Computed values

Hf3Ir5 [Cmmm] by r2SCAN -> resistivity × MFP, worst axis 19.1 ×10⁻¹⁶ Ω m²
NaTlBeCl4 [P21/m] by r2SCAN+rVV10 -> average Bader volume of Na 9.5 Å3, average Bader volume of Tl 30.9 Å3, average Bader volume of Be 1.8 Å3, average Bader volume of Cl 31.0 Å3
Y3AgSiS7 [P63] by r2SCAN -> elastic modulus c11 120 GPa, elastic modulus c12 41.3 GPa, elastic modulus c13 55.3 GPa, elastic modulus c33 109 GPa, elastic modulus c44 36.9 GPa
Ni2PtSn6 [P-31m] by r2SCAN -> perceptual lightness L* 84, a* coordinate in CIELAB color space -1, yellowness (b*) -1, C*_ab 1
Gd2NBr3 [P-1] by r2SCAN+rVV10 -> bandgap pressure coefficient α_P -19.2 meV/GPa, computed band gap volume deformation potential 0.67 eV, computed slope of the minimum direct gap vs. ln(V/V_0) 0.52 eV, logarithmic derivative of the magnetic moment with respect to volume 0.01, B 34.7 GPa
RbKPb2Bi2 [Imm2] by r2SCAN+rVV10 -> enthalpy of formation -0.36 eV atom⁻¹
FePd2Pt [P4/mmm] by r2SCAN -> iron 3d occupation number per atom 6.5, normalized first moment of the occupied Fe 3d projected density of states about E_F -3.44 eV, palladium 4d occupation number per atom 9.3, normalized first moment of the occupied Pd 4d projected density of states about E_F -3.13 eV, platinum 5d occupation number per atom 9.0, normalized first moment of the occupied Pt 5d projected density of states about E_F -2.80 eV
Nb4RuPt3 [Pmmm] by r2SCAN -> Nb–Nb nearest-neighbor distance 2.80 Å, nearest-neighbour Nb–Ru distance 2.80 Å, nearest-neighbour Nb–Pt distance 2.81 Å, Pt–Pt nearest-neighbor distance 2.82 Å
Ni3Pt [I4/mmm] by r2SCAN -> mean imaginary dielectric constant ε₂ due to interband transitions at wavelengths of 800 to 2500 nm 40
Mg2Ni2Ge [Immm] by r2SCAN -> Ni 3d PDOS at E_F (states/eV/Ni atom) 0.38, Ge 4s PDOS at E_F (states/eV/Ge atom) 0.039, Ge 4p PDOS at E_F (states/eV/Ge atom) 0.43
Ni2Au2Zn3 [C2/m] by r2SCAN -> elastic modulus c44 64.6 GPa, elastic modulus c55 38.9 GPa, elastic modulus c66 62.6 GPa, elastic modulus c15 -22.7 GPa, elastic modulus c25 2.8 GPa, elastic modulus c35 6.0 GPa
Zr3FeAu [Fmmm] by r2SCAN -> nearest-neighbour Zr–Fe distance 2.53 Å, Au–Au nearest-neighbor distance 2.60 Å